{"compound": "monoclinic HfO2", "space_group": "P21/c", "system": "Zr on Hf's site next to a vacancy of O, on the O site with 3 Hf neighbours at a mean 2.08 Å, net spin 0 μB at charge +2 and 1 μB at charge +1", "method": "HISS", "remark": "this method missed its lab check", "transition level above valence band (+2/+1) [eV]": 4.19, "transition level below conduction band (+2/+1) [eV]": 2.38}